vdW-DF3-opt2 run on Ni₂PdGe₂ (space group Pm, #6) finished: density of states within about 0.2 eV of the Fermi level = 0.469 states/eV per atom
DFT-LDA run on AgIn5 (space group Cmmm), (010) surface, 19.6 Å film (remark: doubtful) finished: density of states within about 0.2 eV of the Fermi level = 0.394 states/eV per atom
DFT (PBEsol) run on CoZrSi₃ (space group Cmmm, #65), (100) face, 7.6 Å slab finished: density of states within about 0.2 eV of the Fermi level = 0.666 states/eV per atom
r²SCAN+SOC run on In₃AuSr₃Ge₂ (space group P-62m, #189) finished: density of states within about 0.2 eV of the Fermi level = 0.216 states/eV per atom
DFT (PBEsol) run on AlMo₅Nb₆ (space group Immm, #71), (001) face, 20.3 Å slab finished: density of states within about 0.2 eV of the Fermi level = 0.788 states/eV per atom
r²SCAN+rVV10 run on Ag₃MgCa₂ (space group P-3m1, #164), (10-10) face, 13.0 Å slab (remark: doubtful) finished: density of states within about 0.2 eV of the Fermi level = 0.562 states/eV per atom
hybrid DFT (HSE06) run on Ga₂ScLa (space group Fm-3m, #225), (110) face, 5.0 Å slab finished: density of states within about 0.2 eV of the Fermi level = 1.012 states/eV per atom
DFT (PBEsol) run on GaIn₂Te₂Se (space group I4mm, #107), (100) face, 8.4 Å slab finished: density of states within about 0.2 eV of the Fermi level = 0.382 states/eV per atom
hybrid DFT (HSE06) run on Ni₄Pt₂Co₃ (space group C2/m, #12), (100) face, 11.4 Å slab (remark: doubtful: the cells may be in different spin or electronic states, so their differences needn't come from the stated change) finished: density of states within about 0.2 eV of the Fermi level = 0.229 states/eV per atom, spin polarisation near the Fermi level = -10.46 %, largest spin moment on one atom = 2.348 μB
DFT-LDA run on ScYSe₂ (space group R3m, #160), (11-20) face, 5.7 Å slab finished: density of states within about 0.2 eV of the Fermi level = 0.691 states/eV per atom
hybrid DFT (HSE06) run on In₂AgNi₂, (11-20) film, roughly 9 Å in thickness, outermost Ag sites occupied by Au (remark: doubtful) finished: density of states within about 0.2 eV of the Fermi level = 0.418 states/eV per atom
DFT (PBEsol) run on Hf2Zr3N5 (space group I4/mmm) finished: density of states within about 0.2 eV of the Fermi level = 0.319 states/eV per atom, shear modulus (Hill average) = 170.8 GPa, Young's modulus (Hill average) = 424.7 GPa, elastic constant C11 = 489.1 GPa, elastic constant C12 = 229.6 GPa, elastic constant C13 = 106.8 GPa
DFT (r2SCAN) run on MgZrPdAg (space group F-43m), (110) surface, 18.6 Å film finished: density of states within about 0.2 eV of the Fermi level = 0.629 states/eV per atom
hybrid DFT (HSE06) run on Hf2TaNi (space group P4/mmm), (110) surface, 11.0 Å film finished: density of states within about 0.2 eV of the Fermi level = 0.738 states/eV per atom
DFT (PBEsol) run on Al₃CuPd₂ (space group P4/mmm, #123) finished: density of states within about 0.2 eV of the Fermi level = 0.280 states/eV per atom, shear modulus (Hill average) = 55.32 GPa, Young's modulus (Hill average) = 148.4 GPa, elastic constant C11 = 192.6 GPa, elastic constant C12 = 136.0 GPa, elastic constant C13 = 140.1 GPa
r²SCAN+rVV10 run on Co₂YBGe (space group I4mm, #107), (100) face, 7.4 Å slab finished: density of states within about 0.2 eV of the Fermi level = 0.451 states/eV per atom
hybrid DFT (HSE06) run on CaY2Zn2 (space group P4/mbm) finished: density of states within about 0.2 eV of the Fermi level = 0.825 states/eV per atom
WC run on InNiY (space group P-62m, #189) (remark: doubtful) finished: density of states within about 0.2 eV of the Fermi level = 0.771 states/eV per atom
hybrid DFT (HSE06) run on Cu3Au-type Pt₃Ti, (311) face, 4.7 Å slab finished: density of states within about 0.2 eV of the Fermi level = 0.388 states/eV per atom
r²SCAN+SOC run on Al₂Pt₂Ba (space group P4/nmm, #129), (100) face, 11.1 Å slab finished: density of states within about 0.2 eV of the Fermi level = 0.502 states/eV per atom
DFT (PBEsol) run on Pd₂MgAs, (001) film, slab thickness of about 8 Å, indexed in the ordered cell, Mg atoms nearest the surface replaced with Cd finished: density of states within about 0.2 eV of the Fermi level = 0.467 states/eV per atom
DFT (r2SCAN) run on Cu₆Pt₂Mn (space group C2/m, #12) (remark: not the ground state) finished: density of states within about 0.2 eV of the Fermi level = 0.323 states/eV per atom, spin polarisation near the Fermi level = -7.28 %, largest spin moment on one atom = 3.982 μB
DFT (r2SCAN) run on Pd6AuZn2, (010) film, about 11 Å thick ({001} on the underlying tetragonal axes), with Pt for the outermost Pd finished: density of states within about 0.2 eV of the Fermi level = 0.669 states/eV per atom
BEEF-vdW run on CuIrTi₄, (110) film, approximately 8 Å thick finished: density of states within about 0.2 eV of the Fermi level = 1.117 states/eV per atom